Simulation summary

Formula, Symmetry, System, Theory, Remark, Result
SrMgZn, -, "(001) thin film, slab thickness of about 8 Å, indexed in the ordered cell, Sr atoms nearest the surface replaced with Ca", DFT (LDA), -, "near-Fermi-level density of states (DOS, window half-width ≈ 0.2 eV) 0.707 states/eV per atom"
trigonal YPd₂ZnGa₂, No. 164, -, mBEEF, -, "near-Fermi-level density of states (DOS, window half-width ≈ 0.2 eV) 0.417 states/eV per atom"
tetragonal La₂Au₂Ga (100) surface, No. 127, d_slab = 11.8 Å, TASK, -, "near-Fermi-level density of states (DOS, window half-width ≈ 0.2 eV) 0.683 states/eV per atom"
hexagonal Pd₃In (101̄0) surface, No. 194, d_slab = 9.8 Å, r2SCAN+SOC, doubtful, "near-Fermi-level density of states (DOS, window half-width ≈ 0.2 eV) 0.592 states/eV per atom"
Zn2InAl2, I4/mmm, -, DFT-HSE06, -, "near-Fermi-level density of states (DOS, window half-width ≈ 0.2 eV) 0.220 states/eV per atom"
orthorhombic MnFe₅Co₂ (010) surface, No. 35, d_slab = 7.9 Å, DFT-PBEsol, doubtful, "near-Fermi-level density of states (DOS, window half-width ≈ 0.2 eV) 1.150 states/eV per atom; spin polarisation near the Fermi level -30.06 %; largest on-site spin moment 2.726 Bohr magnetons"
orthorhombic La₂Ir₂Ni (100) surface, No. 71, d_slab = 6.4 Å, BLYP, -, "near-Fermi-level density of states (DOS, window half-width ≈ 0.2 eV) 1.186 states/eV per atom"
tetragonal ordered Zr₀.₆Ti₀.₄N, No. 139, -, DFT-r2SCAN, -, "near-Fermi-level density of states (DOS, window half-width ≈ 0.2 eV) 0.396 states/eV per atom"
ZrNi3Zn2, P-3m1, "(10-10) surface, 10.8 Å film", AM05, -, "near-Fermi-level density of states (DOS, window half-width ≈ 0.2 eV) 0.659 states/eV per atom"
SrRhSn, P4/nmm, -, r2SCAN+SOC, -, "near-Fermi-level density of states (DOS, window half-width ≈ 0.2 eV) 0.745 states/eV per atom"
MnPd8, I4/mmm, "(110) surface, 11.6 Å film", DFT-PBEsol, -, "near-Fermi-level density of states (DOS, window half-width ≈ 0.2 eV) 1.438 states/eV per atom; spin polarisation near the Fermi level 13.48 %; largest on-site spin moment 3.855 Bohr magnetons"
hexagonal ScV₂B₆ (101̄0) surface, No. 191, d_slab = 13.6 Å, r2SCAN+D3(BJ)-ATM, -, "near-Fermi-level density of states (DOS, window half-width ≈ 0.2 eV) 0.269 states/eV per atom"
orthorhombic PtNi₂ (001) surface, No. 63, d_slab = 9.2 Å, optB88-vdW, -, "near-Fermi-level density of states (DOS, window half-width ≈ 0.2 eV) 1.655 states/eV per atom; spin polarisation near the Fermi level -64.37 %; largest on-site spin moment 0.756 Bohr magnetons"
tetragonal PdZrSb₂ (100) surface, No. 129, d_slab = 8.5 Å, vdW-DF3-opt2, -, "near-Fermi-level density of states (DOS, window half-width ≈ 0.2 eV) 0.741 states/eV per atom"
Ba4LaO5, I4, "(100) surface, 17.1 Å film", HSEsol, -, "near-Fermi-level density of states (DOS, window half-width ≈ 0.2 eV) 0.207 states/eV per atom"
Ca2PtAs2, -, "(001) film, about 10 Å thick (on the ordered crystal's own axes)", DFT (LDA), -, "near-Fermi-level density of states (DOS, window half-width ≈ 0.2 eV) 0.589 states/eV per atom"